Calculated properties

| Formula | Symmetry | System | Theory | Result |
|---|---|---|---|---|
| RbCs2OCl | P4/mbm | - | r²SCAN | reflectivity at 589 nm 8.085 %; refractive index at 589 nm 1.793; k (589 nm) 0.050; refractive index at 193 nm 1.922; k (193 nm) 0.466 |
| CsCO₃ | R3̄c, No. 167 | - | mTASK | reflectivity at 589 nm 46.84 %; refractive index at 589 nm 0.208; k (589 nm) 0.323; refractive index at 193 nm 1.237; k (193 nm) 0.040 |
| Na2ZnOTe | P4/mmm | - | r²SCAN | reflectivity at 589 nm 21.43 %; refractive index at 589 nm 2.613; k (589 nm) 0.500; refractive index at 193 nm 1.614; k (193 nm) 1.643 |
| Na₂PbOTe | P4/mmm, No. 123 | on the lattice of Na2CdOTe | r2SCAN+D3(BJ) | reflectivity at 589 nm 32.55 %; refractive index at 589 nm 3.159; k (589 nm) 1.199; refractive index at 193 nm 1.593 |